DFT results

## m-zirconia, Cl<sub>O</sub>–Va<sub>O</sub>, charge 0, spin 1/2, on the O site with 3 Zr at a mean 2.09 Å and the O site with 3 Zr at a mean 2.09 Å, about C1 symmetry, nucleus: Zr with 5 O at 2.11 to 2.34 Å and 1 Cl at 2.42 Å, with the most spin
PBEsol on HSE06 geometries results
remark: not checked against measurements
quadrupole coupling eQVzz/h of ⁹¹Zr: -37.4 MHz